{"formula": "Si2O3", "sg": "P21/c", "xc": "HSE", "theoretical minimum direct band gap [eV]": 1.881}
{"formula": "rocksalt titanium monocarbide", "sg": "Fm-3m, cubic", "case": "-1% [111] uniaxial strain", "xc": "PBEsol+DMFT", "max. long-lived d moment (PM state) [Bohr magnetons]": 0.049, "highest instantaneous on-site magnetic moment of the d electrons [Bohr magnetons]": 1.485, "m*/m_band": 1.035}
{"formula": "W4S5Se3", "sg": "P3m1", "case": "at 1.5 GPa", "xc": "GFN1-xTB (tight binding)", "remark": "without LO-TO splitting", "highest-frequency Γ mode without LO–TO splitting [1/cm]": 449}
{"formula": "CuIn3Sb2Te2", "sg": "P-4m2, tetragonal", "case": "-3% [100] uniaxial strain", "xc": "r²SCAN", "lattice parameter c [Å]": 12.90, "crystal density [g/cc]": 5.816, "mean nearest-neighbor separation [Å]": 2.726, "minimum distance from Cu to its nearest neighbors [Å]": 2.593, "longest center-to-vertex distance in the Cu coordination polyhedron [Å]": 2.615, "average transverse strain [%]": 0.887}
{"formula": "barium dioxide (BaO2)", "sg": "Cmcm, orthorhombic", "xc": "GGA-PBEsol", "min. optical phonon freq. at Γ (imag. as negative) [1/cm]": 91.91}
{"formula": "In2Ga4AsP3Sb2", "sg": "C2", "xc": "r²SCAN", "ΔEf [eV/atom]": -0.31}
{"formula": "Hg4MgSeTe4", "sg": "R3m", "xc": "r²SCAN", "theoretical band gap [eV]": 0.00}
{"formula": "Hg2OTe", "sg": "I-42d, tetragonal", "xc": "SevenNet-l3i5 (machine-learned potential)", "remark": "doubtful: it relaxed to a cell whose proportions differ from the given one's by over 8%", "min. optical phonon freq. at Γ (imag. as negative) [1/cm]": 19.42}